First-principles data

We ran PBE0-D3(BJ) on the gas-phase reaction ZnH(OiPr) → ZnH + OiPr and found that its Zn-O distance to the leaving ligand in the reactant is 1.765 Å, its total Wiberg-Mayer bond order to the leaving ligand is 0.38, its relaxed force constant of the bond that breaks is 340 N/m, its Bader charge on the leaving ligand in the reactant is -0.63 e and its electronic dissociation energy to unrelaxed fragments is 374 kJ/mol. When the gas-phase reaction ZnCl2(OH2) → ZnCl2 + H2O is calculated with PBE0-D3(BJ), the Zn-O distance to the leaving ligand in the reactant is 2.136 Å, the total Wiberg-Mayer bond order to the leaving ligand is 0.12, the relaxed force constant of the bond that breaks is 54 N/m, the Bader charge on the leaving ligand in the reactant is 0.06 e and the electronic dissociation energy to unrelaxed fragments is 71 kJ/mol. We ran PBE0-D3(BJ) on the gas-phase reaction ZnCl(OiPr) → ZnCl + OiPr and found that its Zn-O distance to the leaving ligand in the reactant is 1.759 Å, its total Wiberg-Mayer bond order to the leaving ligand is 0.48, its relaxed force constant of the bond that breaks is 353 N/m, its Bader charge on the leaving ligand in the reactant is -0.59 e and its electronic dissociation energy to unrelaxed fragments is 348 kJ/mol. When the gas-phase reaction Zn(OAc)2 → Zn(OAc) + OAc is calculated with PBE0-D3(BJ), the Zn-O distance to the leaving ligand in the reactant is 2.010 Å, the total Wiberg-Mayer bond order to the leaving ligand is 0.42, the Bader charge on the leaving ligand in the reactant is -0.67 e and the electronic dissociation energy to unrelaxed fragments is 435 kJ/mol. When the gas-phase reaction ZnCl(OEt) → ZnCl + OEt is calculated with PBE0-D3(BJ), the Zn-O distance to the leaving ligand in the reactant is 1.756 Å, the total Wiberg-Mayer bond order to the leaving ligand is 0.47, the relaxed force constant of the bond that breaks is 358 N/m, the Bader charge on the leaving ligand in the reactant is -0.59 e and the electronic dissociation energy to unrelaxed fragments is 342 kJ/mol. We ran PBE0-D3(BJ) on the gas-phase reaction ZnCl2(OMe2) → ZnCl2 + Me2O and found that its Zn-O distance to the leaving ligand in the reactant is 2.093 Å, its total Wiberg-Mayer bond order to the leaving ligand is 0.12, its relaxed force constant of the bond that breaks is 66 N/m, its Bader charge on the leaving ligand in the reactant is 0.05 e and its electronic dissociation energy to unrelaxed fragments is 95 kJ/mol. We ran PBE0-D3(BJ) on the gas-phase reaction ZnCl(acac) → ZnCl + acac (acac: acetylacetonato) and found that its Zn-O distance to the leaving ligand in the reactant is 1.911 Å, its total Wiberg-Mayer bond order to the leaving ligand is 0.45, its Bader charge on the leaving ligand in the reactant is -0.65 e and its electronic dissociation energy to unrelaxed fragments is 463 kJ/mol.